According to r²SCAN, the In_Ag defect (next to 2 Ag and 11 Co) in monoclinic Co₅NiAg₂ in #8 (1 in 6) (remark: doubtful: it includes the strain energy of another functional's geometry) has a substitution energy E_sub of -0.54 eV.

At the r²SCAN level, the Ag_Rh defect (site 2 of 3) in orthorhombic La₂ScRh₄Si₃ in #21 (1 in 12) shows a substitution energy E_sub of 2.29 eV.

At the PET-OMat-S (machine-learned potential) level, the Te_Cl defect (site 1 of 2) in triclinic CuGaCl₂I₂ in #1 (1 in 12) shows a substitution energy E_sub of 2.10 eV.

At the r2SCAN-L level, Fe substituting for W in VWGeSi3 in Amm2 (1 in 6) (remark: doubtful: it includes the strain energy of another functional's geometry) shows a substitution energy E_sub of 0.73 eV.

At the r2SCAN-L level, the Pt_Ir defect in rhombohedral RuIrNi₂Al₄ in #166 (1 in 4) (remark: doubtful: it includes the strain energy of another functional's geometry) shows a substitution energy E_sub of 0.07 eV.

According to PET-OMat-S (machine-learned potential), the W_Nb defect in tetragonal HfNbMn₂ in #123 (1 in 8) has a substitution energy E_sub of 0.05 eV.

According to r²SCAN, the Ge_O defect (site 3 of 5) in B-type Y₂O₃ (1 in 27) has a substitution energy E_sub of 10.10 eV.

At the HSE level, the Sb_Pb defect (site 1 of 2) in monoclinic Pb₃Cd₂S₅ in #12 (1 in 9) (remark: doubtful: it includes the strain energy of another functional's geometry) shows a substitution energy E_sub of 1.90 eV.

At the r²SCAN level, Y substituting for Sc in Sc4C3 in I-43d (1 in 32) shows a substitution energy E_sub of 0.77 eV.

At the PET-OMat-S (machine-learned potential) level, the Ti_Hf defect in tetragonal Hf₂NbPd₉ in #123 (1 in 4) shows a substitution energy E_sub of 0.82 eV.

At the GGA-PBEsol level, the Si_Cu defect in tetragonal Cu₂HgSnTe₄ in #121 (1 in 8) (remark: doubtful) shows a substitution energy E_sub of 1.93 eV.

At the PET-OMat-S (machine-learned potential) level, the Pb_In defect (site 2 of 3) in monoclinic In₃Al₄As₅Sb₂ in #8 (1 in 9) shows a substitution energy E_sub of 1.04 eV.